Compound & Symmetry & expt. & Theory & Result \\
\hline
Cs$_3$NiO$_4$ & P2$_1$/m, monoclinic & - & r2SCAN meta-GGA & formation enthalpy -1.18 eV atom⁻¹ \\
MgCo(TeO$_3$)$_2$ & Pmc2$_1$, orthorhombic & - & r²SCAN+U & site magnetic moment (max.) 2.60 μ_B; magnetic polarization J 0.00 T; energetic preference for ferromagnetism over the lowest-lying alternative ordering -1 meV per magnetic atom \\
AgIn$_3$As$_2$Te$_2$ & P$\bar{4}$m2, tetragonal & - & r²SCAN+rVV10 & rigidity modulus 19 GPa; elastic modulus 50 GPa \\
MnCl$_2$ & I$\bar{4}$2d, tetragonal & - & r²SCAN+U & V/N 28.2 A^3/atom \\
HfGeTe & P4/nmm, tetragonal & density = 9.88 g/cm³ (tetragonal, X-ray density) & r²SCAN+rVV10 & volumetric mass density 9.91 g/cm3; ΔE vs. competing phases 14 meV atom⁻¹; E$_{coh}$ 5.18 eV atom⁻¹; D(E$_F$) 0.12 per eV per atom \\
B$_6$Se & R$\bar{3}$m, rhombohedral & - & r²SCAN+rVV10 & theoretical E$_{gap}$ 0.12 eV \\
KNaMgTe$_2$ & Ima2, orthorhombic & - & DFT (PBE) & formation enthalpy -0.97 eV atom⁻¹ \\
CoCrO$_4$ & I$\bar{4}$, tetragonal & - & r²SCAN+U & formation enthalpy -1.50 eV atom⁻¹ \\
Ti$_2$Ir$_6$B & Fm$\bar{3}$m, cubic & - & DFT (PBE) & V/N 13.9 A^3/atom \\
MnF$_3$ & Pm$\bar{3}$m, cubic & MnF3 (monoclinic, C2/c): ordered moment = 4 μB (for Mn, neutron diffraction) & r2SCAN meta-GGA & site magnetic moment (max.) 3.38 μ_B; magnetic polarization J 0.83 T; energetic preference for ferromagnetism over the lowest-lying alternative ordering 102 meV per magnetic atom \\
Li4MgSe3 & Imm2 & - & HSE06 hybrid DFT & V/N 20.5 A^3/atom \\
marcasite-type RuSb$_2$ & - & density = 9.063 g/cm³ (loellingite, 298 K) & optB86b-vdW & volumetric mass density 8.87 g/cm3; ΔE vs. competing phases -139 meV atom⁻¹ \\